Simulation summary

With transition-state theory on r2SCAN+rVV10 (no better than guessing on published processes), we obtain for the initial uptake of tricarbonyl(trimethylenemethane)ruthenium after the inhibitor butylamine (100 Pa; a full layer wherever it stays) on uncovered TiN(100) compared with amorphous SiO2 having an OH density of 4.1 nm⁻² (under 10 Pa of precursor) (remark: this method missed its lab check on sticking probabilities; first steps on ideal surfaces, not a film's selectivity; one patch of a glass that a learned potential made; the limits are for a further step that takes 1 s or no time; the reference surface relaxed to a lower form; the slab has a lower form; this approach missed its lab check on selectivity; uptake on TiN(100) may be too low) a lower limit of lg(r_TiN(100)/r_SiO2) at 250 °C of -31.7, a lower limit of lg(r_TiN(100)/r_SiO2) at 350 °C of -26.7, a log10(r_TiN(100)/r_SiO2) upper bound (250 °C) of -30.2 and a log10(r_TiN(100)/r_SiO2) upper bound (350 °C) of -23.4.
With r2SCAN+rVV10, we obtain for H2O2 adsorbed on Si(100)-(2×1), with one OH and one H on each dimer, and every OH on the same side of the row (coverage 0.85 per nm², intact) (remark: not checked against measurements; at best metastable, as a reacted form is lower in r2SCAN+rVV10) an adsorption energy (negative if bound) of -0.78 eV.
With LAK on r2SCAN geometries, we obtain for an In atom (bonded to 6 O; 3.03 Å from the defect) at interstitial H (charge +1; as a hydroxyl; nearest metals In at 2.4 Å, In at 2.6 Å, In at 2.7 Å, In at 2.7 Å and Ga at 2.9 Å) in amorphous In-Ga-O with In:Ga = 2:1 (remark: such values missed their lab check, which had only other elements; a learned potential made the glass) a ¹¹⁵In C_Q of -209 MHz.
Calculations on BaCu4As2 (R-3m) (r2SCAN structure) with r2SCAN + SOC + Boltzmann transport with a constant mean free path (remark: the same calculation in r2SCAN missed its lab check) yield a low-field ordinary Hall constant at 295 K for a field applied along the a direction (positive if hole-like) of -11.2 ×10⁻¹⁰ m³/C, an initial slope dρ_H/dB of the ordinary Hall resistivity at 295 K for B ∥ c (negative if electron-like) of 7.38 ×10⁻¹⁰ m³/C and a direction-averaged ordinary low-field Hall coefficient RH at 295 K (negative for electrons) of -5.04 ×10⁻¹⁰ m³/C.
Calculations on an O atom (in C2H8HfInO3; bonded to H and Hf; accepting an H bond from O) of the adsorbed product of the step Hf-O-H* + InMe3 → Hf-O-InMe2* + CH4 (earlier: HfCl4 binds at O-H and loses Cl as HCl, then H2O replaces the grafted group's Cl with OH, releasing HCl (three times)) on α-cristobalite SiO2(101) surface with 4.9 single silanol groups per nm² (adsorbate coverage of 0.61 per nm²) with r2SCAN on r2SCAN+rVV10 geometries (remark: the product may have lower forms) yield a ground-state QTAIM charge of O of -1.31 e, a Bader charge of O with the core hole (hole charge included) of -0.78 e and a Bader electron gain ΔN of the adsorbate in response to core ionization (overestimates the transferred charge) of 0.15.
Calculations on an O atom (bonded to 1 In, 1 Ga and 1 Zn; 3.01 Å from the defect) at an O vacancy holding two H (charge 0; as two H on metals; the missing O was bonded to 1 In, 1 Ga and 1 Zn; nearest metals Ga at 1.9 Å, Zn at 2.3 Å, In at 2.5 Å, Ga at 2.8 Å and Ga at 3.1 Å) in amorphous form of InGaZnO4 with HSE06 on r2SCAN geometries (remark: such values missed their lab check; a learned potential made the glass; includes a lasting rearrangement of the glass) yield a ¹⁷O quadrupolar coupling constant C_Q of -3.62 MHz.
With r2SCAN+rVV10 with PBEsol's Born charges and ε∞, we obtain for oxygen-deficient Al-doped rutile TiO2 (2 Ti-site Al and 1 O vacancy in 8 f.u.) (most stable configuration found, (100)-oriented film, +1% in-plane biaxial strain, P1 symmetry, axes of the ideal rutile cell, monodomain at 0 K and fixed strain) (remark: this method missed its lab check; r2SCAN+rVV10 missed a lab check of how strain shifts anatase's soft mode; undoped rutile TiO2 comes out much too soft) an out-of-plane polarization change ΔP⊥ under a field of 1 MV/cm applied in the softer sense of 2.49 μC/cm² and an electrostatic energy density stored at 1 MV/cm in the dielectrically softer direction along the film normal of 1.25 J/cm³.
Calculations on a Zn atom (bonded to 4 O; to 5 O without the defect; 2.65 Å from the defect) at an O vacancy holding one H (charge -1; as H on metal; the missing O was bonded to 1 In and 3 Zn; nearest metals Zn at 1.5 Å, Zn at 1.7 Å, Zn at 1.8 Å, Zn at 2.6 Å and Zn at 2.9 Å) in amorphous In-Zn-O with In:Zn = 1:3 with DFT (r2SCAN) (remark: not checked against measurements; a learned potential made the glass; metals trap two of the electrons, and in HSE06 such forms are almost never as stable as charge +1; without the cell's charged background, about 0.2 eV higher per unit of positive charge; with the core hole its sign may differ) yield an initial-state Zn 1s core-level shift (CLS) from the mean Zn binding energy in the defect-free film of -0.16 eV and a Zn 1s BE shift (initial state only, same atom, defective minus pristine) of 0.06 eV.